Simulation summary

monoclinic CsAgSrCl$_4$ (space group P2$_1$/m) | r2SCAN+rVV10 shifted to the HSE06 gap | direct optical absorption onset E$_{onset}$ at 1 μm⁻¹ 5.09 eV | theoretical excess of the optical onset over the energy gap 0.36 eV | direct optical absorption onset E$_{onset}$ at 10 μm⁻¹ 6.33 eV | 589 nm absorption coefficient due to k-conserving transitions 0.00 per μm | ideal solar cell efficiency for a 0.5 μm thick absorber with direct absorption only 0.0 %